reaction Ta(N(CH3)2)(NH2)* → Ta(N(CH3)2)(NH)* + H* on N-terminated ε-TaN(10-11) | rev-vdW-DF2 | length of the breaking N-H bond in the transition state: 1.42 angstrom | ν_imag of the transition state (magnitude, slab frozen): 1318 cm⁻¹ | total net Bader charge of the adsorbed species in the TS geometry: 0.16 e | ΔE_ZPE‡ for the forward reaction: -0.19 eV
the reaction NH3* + I* → NH2* + HI* on Ni-terminated δ-Ni2Si(100) (axes b < a < c) | rev-vdW-DF2 | length of the breaking N-H bond in the transition state: 1.76 angstrom | H-I bond length in the transition state (forming bond): 1.72 angstrom | ν_imag of the transition state (magnitude, slab frozen): 393 cm⁻¹ | total net Bader charge of the adsorbed species in the TS geometry: -0.52 e | ΔE_ZPE‡ for the forward reaction: -0.19 eV
reaction Mo((CH3)3CN)2(N(CH3)2)(NH2)* → Mo((CH3)3CN)2(N(CH3)2)(NH)* + H* on Mo/N-terminated β-Mo2N(001) | rev-vdW-DF2 (remark: the program warned about an electronic state) | length of the breaking N-H bond in the transition state: 1.49 angstrom | ν_imag of the transition state (magnitude, slab frozen): 1380 cm⁻¹ | total net Bader charge of the adsorbed species in the TS geometry: -1.57 e | ΔE_ZPE‡ for the forward reaction: -0.22 eV
the reaction NH2NH* → NHNH* + H* on Mo(321) | rev-vdW-DF2 | length of the breaking N-H bond in the transition state: 1.35 angstrom | ν_imag of the transition state (magnitude, slab frozen): 1272 cm⁻¹ | total net Bader charge of the adsorbed species in the TS geometry: -0.80 e | ΔE_ZPE‡ for the forward reaction: -0.23 eV
CHNH2(ads) → CHNH(ads) + H(ads) on Si-terminated NbSi2(10-12) | rev-vdW-DF2 (remark: the surface itself rearranges) | length of the breaking N-H bond in the transition state: 1.58 angstrom | ν_imag of the transition state (magnitude, slab frozen): 1201 cm⁻¹ | total net Bader charge of the adsorbed species in the TS geometry: -1.40 e | ΔE_ZPE‡ for the forward reaction: -0.23 eV
CHNH* → HCN* + H* on the Si/Ti-terminated C54-TiSi2(131) surface (lattice parameters a < b < c) | rev-vdW-DF2 | length of the breaking N-H bond in the transition state: 1.47 angstrom | ν_imag of the transition state (magnitude, slab frozen): 1235 cm⁻¹ | total net Bader charge of the adsorbed species in the TS geometry: -1.88 e | ΔE_ZPE‡ for the forward reaction: -0.19 eV
bond scission of adsorbed CH3C(CH3)NH that gives CH3C(CH3)N* and H* on tungsten (110) | rev-vdW-DF2 | length of the breaking N-H bond in the transition state: 1.41 angstrom | ν_imag of the transition state (magnitude, slab frozen): 1247 cm⁻¹ | total net Bader charge of the adsorbed species in the TS geometry: -0.99 e | ΔE_ZPE‡ for the forward reaction: -0.16 eV
dissociation of adsorbed CH3NH into adsorbed CH3N and an adsorbed H atom on Si-terminated PtSi(011) (axes b < a < c) | rev-vdW-DF2 | length of the breaking N-H bond in the transition state: 1.59 angstrom | ν_imag of the transition state (magnitude, slab frozen): 1283 cm⁻¹ | total net Bader charge of the adsorbed species in the TS geometry: -1.12 e | ΔE_ZPE‡ for the forward reaction: -0.18 eV
the reaction Hf(NH3)Cl4* → Hf(HCl)(NH2)Cl3* on Hf/N-terminated HfN(100) | rev-vdW-DF2 (remark: the program warned about an electronic state) | length of the breaking N-H bond in the transition state: 2.12 angstrom | Cl-H bond length in the transition state (forming bond): 1.32 angstrom | ν_imag of the transition state (magnitude, slab frozen): 68 cm⁻¹ | total net Bader charge of the adsorbed species in the TS geometry: -0.86 e | ΔE_ZPE‡ for the forward reaction: -0.16 eV
CH3C(CH)NH* → CH3C(CH)N* + H* on Al/Ni-terminated NiAl(110) | rev-vdW-DF2 | length of the breaking N-H bond in the transition state: 1.49 angstrom | ν_imag of the transition state (magnitude, slab frozen): 1082 cm⁻¹ | total net Bader charge of the adsorbed species in the TS geometry: -1.65 e | ΔE_ZPE‡ for the forward reaction: -0.19 eV
bond scission of adsorbed NH3 that gives NH2* and H* on ruthenium (10-11) | rev-vdW-DF2 | length of the breaking N-H bond in the transition state: 1.40 angstrom | ν_imag of the transition state (magnitude, slab frozen): 1154 cm⁻¹ | total net Bader charge of the adsorbed species in the TS geometry: -0.11 e | ΔE_ZPE‡ for the forward reaction: -0.17 eV
N2H4* + F* → NH2NH* + HF* on Ir(211) | rev-vdW-DF2 | length of the breaking N-H bond in the transition state: 1.42 angstrom | H-F bond length in the transition state (forming bond): 1.07 angstrom | ν_imag of the transition state (magnitude, slab frozen): 87 cm⁻¹ | total net Bader charge of the adsorbed species in the TS geometry: -0.29 e | ΔE_ZPE‡ for the forward reaction: -0.10 eV
Ti(NH2)Cl* → Ti(NH)Cl* + H* on N/Ti-terminated TiN(100) | rev-vdW-DF2 (remark: the barrier may be too low, as DFT didn't follow the whole path) | length of the breaking N-H bond in the transition state: 1.42 angstrom | ν_imag of the transition state (magnitude, slab frozen): 1223 cm⁻¹ | total net Bader charge of the adsorbed species in the TS geometry: -0.27 e | ΔE_ZPE‡ for the forward reaction: -0.15 eV
the reaction NH3* + Cl* → NH2* + HCl* on Al-terminated RuAl(100) | rev-vdW-DF2 | length of the breaking N-H bond in the transition state: 1.97 angstrom | H-Cl bond length in the transition state (forming bond): 1.34 angstrom | ν_imag of the transition state (magnitude, slab frozen): 161 cm⁻¹ | total net Bader charge of the adsorbed species in the TS geometry: -0.90 e | ΔE_ZPE‡ for the forward reaction: -0.15 eV
the reaction CHNH* → HCN* + H* on Si-terminated NiSi2(111) | rev-vdW-DF2 | length of the breaking N-H bond in the transition state: 1.44 angstrom | ν_imag of the transition state (magnitude, slab frozen): 1403 cm⁻¹ | total net Bader charge of the adsorbed species in the TS geometry: -1.55 e | ΔE_ZPE‡ for the forward reaction: -0.15 eV
the reaction NH3* → NH2* + H* on Rh(111) precovered with 3.0 CH2CHCH2 per nm², 1.01 nm² cell | rev-vdW-DF2 | length of the breaking N-H bond in the transition state: 1.64 angstrom | ν_imag of the transition state (magnitude, slab frozen): 908 cm⁻¹ | total net Bader charge of the adsorbed species in the TS geometry: -0.21 e | ΔE_ZPE‡ for the forward reaction: -0.30 eV